Computed values

When a free-standing (111) film of 5 cation layers cut from polar orthorhombic (Pca21) ZrO2 (polar axis c, 1×2 cell, with 1 × (O²⁻ added on the positive face and O²⁻ taken off on the negative face) per 92 Å² cell) is calculated with one-shot HSE06 on r²SCAN+rVV10 orbitals and geometries (remark: not checked against measurements), the γ_surf (mean of both faces) is 1.19 J m-2, the energy measured from that of the bulk P21/c monoclinic structure is 401.7 meV per cation, the energy of the uncleaved crystal above the bulk monoclinic phase (space group P21/c) is 62.4 meV per cation, the total-energy difference from the pristine slab per charge pair introduced at the surfaces (negative = stabilizing) is -0.654 eV and the ionization energy shift with respect to the bare film (referenced to the bulk band edge, average of both faces) is -0.21 eV. We ran one-shot HSE06 on r²SCAN+rVV10 orbitals and geometries on a free-standing (001) film of 6 cation layers cut from non-polar orthorhombic (Pbcn) Hf0.5Zr0.5O2 (indexed on a 5.0 × 5.7 × 5.2 Å cell, Hf and Zr in alternate planes, with 1 H2O taken up on each face per 28 Å² cell) (remark: the same calculation in r2SCAN+rVV10 missed its lab check) and found that its γ_surf (mean of both faces, relative to the crystal and free H2O at 0 K) is 0.66 J m-2 and its mean H2O uptake energy per molecule, relative to the adsorbate-free film (negative if downhill) is -1.623 eV. When an isolated slab with 5 metal-atom layers built from bulk P21/c HfO2 in the (111) orientation (with 4 × (O added as a peroxide) on each face per 49 Å² cell) is calculated with r²SCAN+rVV10 (remark: not checked against measurements), the γ_surf (mean of both faces, relative to the crystal and free O2 at 0 K) is 2.29 J m-2, the energy measured from the monoclinic (P21/c) bulk and a reservoir of free O2 at 0 K is 694.2 meV per cation, the chemisorption energy per O from O2 as a peroxo species on the bare film (negative when favoured) is 0.424 eV, the absolute value of the vacuum-level discontinuity across the film is 0.01 eV and the ionization energy shift with respect to the bare film (referenced to the bulk band edge, average of both faces) is 1.11 eV.